Calculated properties

Crystal	Case	Method	Remark	Result
alpha-aluminum oxide	V_O–N_O center, lowest formation energy configuration for each q	hybrid DFT (HSE06)	not checked against measurements	change in formation energy at a hydrostatic volume change of -1.5% (charge -1, Fermi level at the valence band top) 39 meV; change in formation energy at a hydrostatic volume change of +1.5% (charge -1, Fermi level at the valence band top) -46 meV; change in formation energy at -2% biaxial strain in the (001) plane (charge -1, Fermi level at the valence band top) 8 meV; change in formation energy at +2% biaxial strain in the (001) plane (charge -1, Fermi level at the valence band top) -266 meV; change in formation energy at -1% strain under uniaxial stress along [100] in the most favourable orientation (charge -1, Fermi level at the valence band top) -28 meV; change in formation energy at +1% strain under uniaxial stress along [100] in the most favourable orientation (charge -1, Fermi level at the valence band top) -77 meV
diamond (carbon)	Mg_C–As_C center, lowest formation energy configuration for each q	hybrid DFT (HSE06)	-	change in formation energy at a hydrostatic volume change of -1.5% (charge +1, Fermi level at the valence band top) 756 meV; change in formation energy at a hydrostatic volume change of +1.5% (charge +1, Fermi level at the valence band top) -740 meV; change in formation energy at -2% biaxial strain in the (001) plane in the most favourable orientation (charge +1, Fermi level at the valence band top) 1924 meV; change in formation energy at +2% biaxial strain in the (001) plane in the most favourable orientation (charge +1, Fermi level at the valence band top) -1480 meV; change in formation energy at -1% strain under uniaxial stress along [110] in the most favourable orientation (charge +1, Fermi level at the valence band top) 310 meV; change in formation energy at +1% strain under uniaxial stress along [110] in the most favourable orientation (charge +1, Fermi level at the valence band top) -541 meV